Computed values

Compound, Symmetry, System, Theory, Remark, Result, experiment
UAsS (001) surface, P4/nmm, film 7.9 angstroms in thickness, HISS, -, total magnetic moment per atom 0.85 μ_B/atom, -
Be2GeSiP4, I-4, -, DD-PBE0, -, calculated largest spacing between adjacent energy levels near the Fermi level 1.426 eV; calculated gap between the highest occupied and lowest unoccupied levels 1.426 eV, -
VMoNbS6, Cm, "sheet, 1 layer", r2SCAN+D3(BJ), -, electron affinity χ 5.93 eV, -
Cd3BeS4 (100) surface, I-42m, film 5.6 angstroms in thickness, HSEsol, -, calculated lowest direct band-gap energy E_dir 1.330 eV, -
Pb6SSe3Te2, Pmm2, "Bi substituting for Pb (site 1 of 6), 1 in 24", PBEsol, doubtful, substitutional energy 0.38 eV, -
Al4Co2Ir (0001) surface, R-3m, film 6.5 angstroms in thickness, TM, doubtful: it includes the strain energy of another functional's geometry, surface energy γ 2.13 J m-2, -
Na2KSb (110) surface, Fm-3m, film 10.9 angstroms in thickness, HISS, -, calculated band gap 1.19 eV, "Na2KSb (cubic, AlCu2Mn type, Fm-3m): band gap = 1.0 eV (p-type)"
TiNbFe4, F-43m, "neutral Nb-on-Ti antisite, 24-atom cell, from the pure elements", r2SCAN, doubtful, defect formation energy 0.53 eV, -
A15 Mo3Si, Pm-3n, "point defect Rh_Mo, 1 of 24 replaced", PET-OMat-S (machine-learned potential), -, substitutional energy 0.52 eV, -
CrSnO2, P63/mmc, "neutral Cr interstitial, 32-atom cell", PBEsol, -, mean density of states in a window of roughly ±0.4 eV centred on EF 0.230 states/eV per atom; spin polarization near the Fermi level -1.15 %; total spin magnetic moment of the cell 26.37 μ_B; max. atomic spin moment ms 2.615 μ_B, -
AlSc4N3, P6_3/mmc, "point defect Ga_Al, 16.7% Ga doping", HSE06, -, mean density of states in a window of roughly ±0.4 eV centred on EF 0.181 states/eV per atom, -
La2Zn2In, P4/mbm, "(100) surface, 7.2 Å film", PBEsol, -, workfunction 2.83 eV, -
Bi5Ba8Se, I-4, "point defect Ba_i (q = 0), 28-atom simulation cell", r2SCAN, -, mean density of states in a window of roughly ±0.4 eV centred on EF 0.021 states/eV per atom, -
Ir3Sc5, P6_3/mcm, "point defect Vac_Sc (q = 0) (8-fold site), 32-atom simulation cell", r2SCAN, -, mean density of states in a window of roughly ±0.4 eV centred on EF 0.677 states/eV per atom, -
GeSbSe3, R-3, -, HSE06+D3(BJ), -, hole eff. mass (directional harmonic avg.) 0.243 m₀, -
Ag4Pt7 (001) surface, C2/m, film 13.4 angstroms in thickness, SG4, -, mean density of states in a window of roughly ±0.2 eV centred on EF 0.880 states/eV per atom, -